Calculated properties

DFT (r2SCAN) run on Si11As4 (space group F-43m), (100) surface plane finished: specific surface energy = 1.2 J m-2
r2SCAN+rVV10 run on Cu3K2Se3 (space group Cmcm) finished: ΔHf = -0.6 eV atom⁻¹
r2SCAN+rVV10 run on AlInSb2 (space group I-42d), temperature: 300, grain: 30 finished: lattice contribution to the thermal conductivity at 300 K, maximized over direction (Boltzmann equation, r2SCAN functional) = 14.99 W/m·K, κL (avg., isotopically pure, 300 K, r2SCAN-BTE) = 14.58 W/m·K, fractional four-phonon contribution to the inverse lifetime of heat-carrying phonons at 300 K from Boltzmann transport theory at the r2SCAN level = 14.9 %, mean free path above which phonons carry half of the heat at 300 K (Boltzmann transport, r²SCAN) = 599.0 nm, lattice thermal conductivity κa at 300 K from r2SCAN BTE calculations = 14.99 W/m·K, κL along b at 300 K (r2SCAN, phonon BTE) = 14.99 W/m·K
DFT (r2SCAN) run on TcMoB4 (space group Pmmn), (001) surface plane finished: specific surface energy = 3.0 J m-2
DFT (r2SCAN) run on Li2CuVSe2S2 (space group P2) finished: magnetization M = 0.0 μB/atom
DD-r2SCANH with spin-orbit coupling run on NaBa4Be2Zr2B6O18ICl2 (space group P42nm) finished: DD-r2SCANH minimum direct gap minus fundamental gap = 0.00 eV
HSE06+D3 run on AgSi2As3 (space group Cmc21) finished: calculated minimum vertical gap between the valence and conduction bands = 1.63 eV, crystal density = 5.04 g/cm³, energy above the convex hull of competing phases = 73 meV/atom
DFT (PBEsol) run on Ta3Zr8SbO26 (space group Pnc2), (101) surface plane (remark: may be polar) finished: specific surface energy = 1.6 J m-2